First-principles data

TASK on r²SCAN geometries predicts that SiC (polytype 3C, space group F-43m, dopant Cd, C-site dopant occupancy 3.12%, concentration 1.5×10²¹ cm⁻³) (periodic array of neutral dopants, at the undoped r2SCAN lattice, no spin-orbit coupling) (remark: not checked against measurements; its carriers are neither clearly free nor bound) has a doping-induced valence-band-edge shift ΔEv for the lowest split component (majority spin) of -0.292 eV, a spectral weight, lowest split VBM level (majority spin) of 82 %, a change in energy with doping of the next-to-lowest level split from the top of the valence band, for majority spin of 2.065 eV and a majority-spin spectral weight of the second-lowest level of the split valence band edge of 12 %.
HSE06-D3(BJ)//r²SCAN+rVV10 gives the etch step *In + *PH2 + HBr(g) → *In-Br + PH3(g) (HBr turning PH2 into PH3; once the site has reacted with 2 HBr) on adsorbate-free InP(110) (1.47 nm² cell) (remark: not checked against measurements; a better way to the gas may need less; the reference surface relaxed to a lower form) an E_des of the gaseous product of 1.34 eV.